When H at an interstitial site in a-InGaZnO₄ (charge -1, as a hydroxyl whose O is bonded to Zn at 1.96 Å, Zn at 2.10 Å, In at 2.25 Å, with the next O 1.97 Å from H) is calculated with r²SCAN (remark: a learned potential made the glass; this method's wavenumbers just missed their lab check), the harmonic O-H stretch wavenumber is 3482 cm-1, the O-H bond length is 0.978 Å and the Bader charge of H is 0.59 e. When H at an interstitial site in amorphous Ga-Zn oxide (Ga:Zn = 1:2 at. ratio) (charge +1, as a hydroxyl whose O is bonded to Zn at 1.93 Å, Zn at 2.00 Å, with the next O 2.01 Å from H) is calculated with r²SCAN (remark: a learned potential made the glass; this method's wavenumbers just missed their lab check), the harmonic O-H stretch wavenumber is 3630 cm-1, the O-H bond length is 0.970 Å and the Bader charge of H is 0.60 e.